DFT results

compound & space group & system & theory & remark & ³³S Fermi contact hyperfine coupling [MHz] & anisotropic ³³S hyperfine parameter b (A∥ = a + 2b) [MHz] \\
\hline
monoclinic HfO$_2$ & P2$_1$/c, No. 14 & pair made of a S atom occupying an O lattice site and a Sc atom occupying a Hf lattice site (S$_{O}$–Sc$_{Hf}$), charge 0, spin 1/2, on the O site with 3 Hf at a mean 2.08 Å, about C1 symmetry, nucleus: S with 2 O at 2.35 to 2.62 Å, 1 Sc at 2.41 Å and 3 Hf at 2.44 to 2.85 Å, part of the defect and with the most spin & DD-PBE0 on HSE06 geometries & this charge is never the stable one; the isotropic part lacks core polarization & 31.8 & 57.6 \\
4H-SiC & - & pair made of a S atom occupying a C lattice site and a Ti atom occupying a Si lattice site (S$_{C}$–Ti$_{Si}$), 4H polytype, charge 0, spin 1, on the quasi-cubic site of C and the quasi-cubic site of Si, about C3v symmetry, nucleus: S with 3 Si at 2.16 to 2.17 Å and 1 Ti at 2.31 Å, part of the defect, 2.31 Å from the atom with the most spin & HSE06 & the isotropic part lacks core polarization & -13.6 & -0.04 \\
ZnO & - & pair made of a S atom occupying an O lattice site and the Zn vacancy (S$_{O}$–V$_{Zn}$), charge -1, spin 1/2, about Cs symmetry, nucleus: S with 3 Zn at 2.30 to 2.31 Å, part of the defect and with the most spin & HSE06 & this charge is never the stable one; the isotropic part lacks core polarization & 91.0 & 55.8 \\
α-quartz SiO$_2$ & P3$_2$21, No. 154 & pair made of a P atom occupying a Si lattice site and a S atom occupying an O lattice site (P$_{Si}$–S$_{O}$), charge 0, spin 1/2, about C1 symmetry, nucleus: S with 1 Si at 2.06 Å and 1 P at 2.23 Å, part of the defect, 2.23 Å from the atom with the most spin & r2SCAN on HSE06 geometries & this charge is never the stable one; the isotropic part lacks core polarization & 46.5 & 37.6 \\
ordered Hf$_{0.5}$Zr$_{0.5}$O$_2$ & Pc, No. 7 & S atom occupying an O lattice site (S$_{O}$), polar orthorhombic phase, Hf and Zr in alternate (001) planes, charge +3, spin 1/2, on the O site with 2 Hf and 1 Zr at a mean 2.11 Å, about C1 symmetry, nucleus: S with 1 O at 1.64 Å, 1 Zr at 2.46 Å and 3 Hf at 2.51 to 3.03 Å, part of the defect and with the most spin & PBEsol on HSE06 geometries & this charge is never the stable one; the isotropic part lacks core polarization & 99.7 & 43.3 \\